Computed values

According to PBEsol, a single adatom of Cu on Ru(0001) with one quarter of its top-layer sites taken by Zn (remark: the added element's arrangement is assumed) has a distance to the nearest Ru atom (at the easiest hop's saddle) of 2.37 Å, a height above the clean surface's outermost atom (at the easiest hop's saddle) of 1.71 Å, a Bader charge (at the easiest hop's saddle) of 0.03 e and a magnitude of its Hirshfeld spin moment (at the easiest hop's saddle) of 0.00 μB.